{"compound": "aqueous cleavage of the Si-C bond of Si(OH)3-CH2SiH3 (a cluster model of SiC or SiCO) by OH⁻ with N(CH3)4⁺", "system": "associative route in 1 M pre-associated etchant with 3 extra explicit solvent waters", "method": "r²SCAN-D4/SMD//B3LYP-D4", "remark": "this method missed its lab check", "Gibbs energy of the reactant complex relative to the separated reactants (25 °C) [kJ/mol]": -21.1, "Gibbs energy of the first transition state relative to the separated reactants (Si-O forms, 25 °C) [kJ/mol]": 43.3, "Gibbs energy of the intermediate relative to the separated reactants (adduct, 25 °C) [kJ/mol]": 22.0, "Gibbs energy of the second transition state relative to the separated reactants (Si-C breaks and H transfer, 25 °C) [kJ/mol]": 88.2, "Gibbs energy of the product complex relative to the separated reactants (25 °C) [kJ/mol]": -99.7}